DFT results

LDA on r2SCAN+rVV10 geometries predicts that a ferroelectric o-phase (Pca21) Hf$_{0.5}$Zr$_{0.5}$O$_{2}$ (111) layer between two grounded Ru (0001) contacts (6 cation planes thick, ordered alloy, hcp Ru strained to fit the film, abrupt single-domain model, polarization counted from cubic fluorite, with 1 O removed for each outermost cation at its top interface) (remark: not checked against measurements) has a Δ[(φ$_{n}$,top + φ$_{n}$,bottom)/2] between polarization states (up − down) of -0.16 eV and a net energy change on reversing the polarization from down to up of 0.25 J m-2.
RPBE on r2SCAN+rVV10 geometries predicts that a ferroelectric o-phase (Pca21) Hf$_{0.5}$Zr$_{0.5}$O$_{2}$ (001) layer between two grounded W (110) contacts (8 cation planes thick, ordered alloy, bcc W strained to fit the film, abrupt single-domain model, polarization counted from cubic fluorite, with 1/2 O removed and 1/2 F added for each outermost cation at its top interface) (remark: not checked against measurements) has a Δ[(φ$_{n}$,top + φ$_{n}$,bottom)/2] between polarization states (up − down) of 0.06 eV and a net energy change on reversing the polarization from down to up of -0.05 J m-2.